First-principles data

[HSE06 ΔSCF on r2SCAN+rVV10 geometries] bare anatase TiO2(101), surface Ti atom (bonded to 5 O, and to I of the adsorbate; 0.6 Å below the adsorbate-free surface's top heavy atom) beside reacted SiH2I2 (split into H2ISi (on O and Ti) and I (on Ti)), coverage 0.86 per nm² (remark: its lab check passed, but had no case like this; other products may be lower; less sure for a transition metal in a compound): ΔEB(Ti 2p3/2) relative to the substrate line = -0.28 eV
[ωB97X-D3(BJ)] gaseous PdF(hfac)⁻, doublet, anion of: fluoro(hexafluoroacetylacetonato)palladium: zero-point energy = 1.846 eV
[HSE06] hexagonal La2O3 (space group P-3m1), Hf on La's site next to interstitial H, in its lowest form at each charge (remark: not checked against measurements): Fermi level above EV at which the stable charge state changes between +2 and 0, for a hydrostatic volume change of -1.5% = 3.341 eV, Fermi level above EV at which the stable charge state changes between +2 and 0, for a hydrostatic volume change of +1.5% = 3.360 eV, Fermi level above EV at which the stable charge state changes between +2 and 0, with -2% biaxial strain in the (001) plane = 3.284 eV, Fermi level above EV at which the stable charge state changes between +2 and 0, with +2% biaxial strain in the (001) plane = 3.305 eV, CTL (+2/0) from the valence band edge at -1% strain, [100] uniaxial loading, most favourable orientation = 3.318 eV, CTL (+2/0) from the valence band edge at +1% strain, [100] uniaxial loading, most favourable orientation = 3.343 eV
[r2SCAN molecular dynamics] initially bare TiN(100), after adding 8.4 Cl per nm², one impact of a neutral 50 eV Ar atom, incident along the normal, aimed at a point 0.1 Å from the highest atom, which is Cl, on a line that passes 0.10 Å from Cl 2.2 Å above the top and 0.10 Å from Ti at the top, slab at 0 K, depths below the host's highest atom, negative above it (remark: one trajectory, not a mean): projectile depth at 0.8 fs = -5.87 angstrom, projectile depth at 5 fs = -5.22 angstrom, projectile depth at 9.2 fs = -4.57 angstrom, projectile depth at 13.5 fs = -3.93 angstrom, projectile depth at 18.7 fs = -3.30 angstrom, projectile depth at 20 fs = -3.21 angstrom
[rev-vdW-DF2] the reaction CH3OH* → CH3O* + H* on Rh(111) precovered with 11.9 O per nm², 1.01 nm² cell (remark: not checked against measurements): surface reaction energy ΔE, each adsorbate in its own cell = 1.15 eV
[r2SCAN] molybdenum disilicide (space group #139), S at a vacancy trap on the Mo sublattice, S coordination: 5 Si, incl. E_f(V_Mo) vs. elemental Mo, S source: H2S, H2 released (remark: not checked against measurements; vacancy energies converge slowly with the cell's size in this crystal): solution energy without ZPE correction = 5.95 eV, E_sol (with ZPE) = 5.86 eV
[HSE06-D3(BJ)//r2SCAN+rVV10] otherwise clean InP(110), reaction CH3* → CH2* + H* (decomposition of an adsorbed fragment; the group's H moves to a surface P atom that is three or more bonds from its site, and its C atom bonds to a surface In atom that is two bonds from its site) at two bonded surface atoms (In-CH3 and P-H), 1.47 nm² cell (remark: r2SCAN+rVV10 missed its lab check on barriers): activation barrier = 3.05 eV, backward reaction barrier = 0.99 eV
[rev-vdW-DF2 with HSE06 band edges] rhombohedral barium titanate, platinum substitutional on barium (Pt_Ba), chemical potentials referenced to the elemental phases (remark: not checked against measurements): formation energy (EF = Eg/2) = 8.18 eV, energetically most favorable charge state, Fermi level halfway between VBM and CBM = 0.00 e